Computed values

At the transition-state theory on rev-vdW-DF2//r²SCAN+rVV10 level, H2 adsorbed on product state of O-H* + Ru(cymene)(chd) → O-Ru(cymene)(chd·H)* on amorphous SiO₂ with 4.1 OH per nm² (supercell area 1.45 nm², p_gas = 10 Pa) (remark: not checked against measurements; one patch of a glass that a learned potential made; the precursor's own reaction is doubtful; the slab has a lower form) shows a log10 of the equilibrium fractional coverage by the intact molecule, ignoring reactions (250 °C) of -6.4.
According to transition-state theory on optB88-vdW//r²SCAN+rVV10, MoO2Cl2 adsorbed on W(110) surface covered by half a monolayer of oxygen on triply coordinated sites in a (2×1) pattern (supercell area 1.13 nm², p_gas = 10 Pa) (remark: not checked against measurements; a bond of the adsorbed molecule is much longer than in the gas) has a log10 of the equilibrium fractional coverage by the intact molecule, ignoring reactions (250 °C) of 0.0.
According to transition-state theory on rev-vdW-DF2//r²SCAN+rVV10, Mo(CO)6 adsorbed on a full inhibitor layer of benzaldehyde (bound by benzaldehyde → benzaldehyde*; 2.2 per nm²) on bare TiN(100) slab (supercell area 1.78 nm², p_gas = 10 Pa) (remark: not checked against measurements; its electronic state is in doubt; with estimated vibrations) has a log10 of the equilibrium fractional coverage by the intact molecule, ignoring reactions (250 °C) of -9.0.
At the transition-state theory on rev-vdW-DF2//r²SCAN+rVV10 level, (tert-butylimido)tris(dimethylamido)tantalum adsorbed on a full inhibitor layer of butanethiol (bound by BuSH → C4H9S* + ½ H2; 6.1 per nm²) on bare Cu(111) (1.48 nm² cell, gas at 10 Pa) (remark: not checked against measurements; with estimated vibrations) shows a log10 of the equilibrium fractional coverage by the intact molecule, ignoring reactions (250 °C) of -11.8.
At the transition-state theory on HSE06-D3(BJ)//r²SCAN+rVV10 level, HfCl4 adsorbed on a full inhibitor layer of aniline (bound by aniline + NH2* → C6H6N* + NH3; 3.8 per nm²) on (001)-oriented monoclinic HfO₂ with an aminated surface of 3.8 NH₂ bridges and 3.8 OH bridges per nm² (supercell area 1.06 nm², p_gas = 10 Pa) (remark: not checked against measurements; the slab has a lower form; with estimated vibrations) shows a log10 of the equilibrium fractional coverage by the intact molecule, ignoring reactions (250 °C) of -5.1.
According to transition-state theory on r²SCAN+rVV10, tricarbonyl(trimethylenemethane)ruthenium adsorbed on a full inhibitor layer of phenylphosphonic acid (bound by PhPO3H2 → PC6H6O3* + ½ H2; 1.9 per nm²) on clean Ru(0001) (supercell area 1.57 nm², p_gas = 10 Pa) (remark: not checked against measurements; with estimated vibrations) has a log10 of the equilibrium fractional coverage by the intact molecule, ignoring reactions (250 °C) of -8.0.